Simulation summary

rMS-RPBEl run on LiTi₂C in R3m, rhombohedral finished: computed energy gap = 0.00 eV
DD-r2SCANH run on MgSiO₃ in Ibam, orthorhombic finished: computed energy gap = 8.84 eV [expt.: MgSiO3 (enstatite, Pbca): band gap = 8.8 eV (300 K, normal-incidence specular reflectance)]
r²SCAN run on In₂Al₂As₃Sb in Amm2, orthorhombic finished: computed energy gap = 0.32 eV
GGA-PBEsol run on TaPt₂ in Immm, orthorhombic finished: computed energy gap = 0.00 eV
HISS run on CsK₂TlCl₄ in P2/m, monoclinic, biaxially strained by +1.6% in the (001) plane finished: computed energy gap = 5.49 eV
OFR2 run on AgInSn in Cm, monoclinic finished: computed energy gap = 0.00 eV
r²SCAN run on Ag₃AuInSn in P3m1, trigonal, constrained to the Pd₃AuInSn lattice finished: computed energy gap = 0.00 eV
SOGGA run on YRh4P3 in P4/mmm, on the lattice of CaRh4P3 finished: computed energy gap = 0.00 eV
r2SCANh run on MgGa₂SiN₄ in I4̄2m, tetragonal finished: computed energy gap = 4.07 eV
HSE06 run on Al₃PAsSb in C222₁, orthorhombic finished: computed energy gap = 1.85 eV
DD-r2SCANH run on BeHg₃TeS₃ in R3m, rhombohedral finished: computed energy gap = 1.28 eV
HISS+SOC run on ZnAgCu in I4mm, tetragonal finished: computed energy gap = 0.00 eV
r²SCAN run on Au2P2Se3S in P1 finished: computed energy gap = 0.00 eV
HSEsol run on ScWN₃ in P2₁/m, monoclinic finished: computed energy gap = 2.49 eV
GGA-PBEsol run on Ba3NF3 in Pm-3m finished: computed energy gap = 0.62 eV
N12-SX run on BeZn3S4 in P-4m2 finished: computed energy gap = 4.08 eV
DD-RSH-CAM run on Cd₄Te₃Se in P4̄3m, cubic finished: computed energy gap = 1.34 eV
LDA run on Hf₅Pt₃ in P4̄m2, tetragonal finished: computed energy gap = 0.00 eV
PBEsol+D3(BJ)-ATM run on K₂YScTe₄ in P2/m, monoclinic finished: computed energy gap = 0.72 eV
PBEsol+DMFT run on Fe₇Pd in Im3̄m, cubic finished: computed energy gap = 0.00 eV
HSE06 run on AlB2N3 in Cm, -2% uniaxial strain along [100] finished: computed energy gap = 4.00 eV
r²SCAN run on ScAlRh₂ in Fm3̄m, cubic finished: computed energy gap = 0.00 eV
PBEsol+D3(BJ) run on Li2CaCl2Br2 in Cmmm finished: computed energy gap = 4.51 eV
LAK run on Si4GePd3 in R3 finished: computed energy gap = 0.00 eV